First-principles data

Q: What does rev-vdW-DF2 give for BCl3 adsorbed on bare WC(0001), ending in W (coverage 1.14 per nm², intact) (remark: the same calculation in r2SCAN+rVV10 missed its lab check; at best metastable, as a reacted form is lower in r2SCAN+rVV10)?
A: The E_slab+ads − E_slab − E_ads,free is -2.20 eV.

Task: estimate the RPBE-D3//r2SCAN+rVV10 result for clean In0.5Ga0.5As(110) with adsorbed HCOOH (intact molecule, surface coverage 0.69 nm^-2) (remark: the same calculation in r2SCAN+rVV10 missed its lab check; the alloy is an ordered stand-in).
Answer: E_slab+ads − E_slab − E_ads,free -0.55 eV